Computed values

When Ta_4 on unpassivated Si(100) p(2×2) (buckled-dimer reconstruction) (best structure from the search, no reaction with the substrate) is calculated with r2SCAN+rVV10 (remark: this method missed its lab check; may include a change of the surface itself; an atom lies within the surface; rests on an intact structure that is metastable against reacting with the surface; the flat form isn't level), the dissociation energy for loss of one atom as an isolated adatom is 1.35 eV.

When a 3-atom Fe cluster on monolayer WSe2 (lowest form found, unreacted with the surface) is calculated with GGA-PBEsol (remark: the same calculation in r2SCAN+rVV10 missed its lab check; rests on an intact structure that is metastable against reacting with the surface), the dissociation energy for loss of one atom as an isolated adatom is 1.71 eV.